{"formula": "LiSr2C3H", "sg": "P4/mbm, tetragonal", "xc": "r²SCAN", "electron effective mass mn* (density of states) [m₀]": 1.8, "conduction band effective density of states Nc at 300 K [cm⁻³]": 6.1e+19, "spacing of the two lowest CBs [eV]": 0.00, "mh* [m₀]": 0.43, "valence band DOS mass [m₀]": 0.53, "VB effective density of states at 300 K [cm⁻³]": 9.8e+18}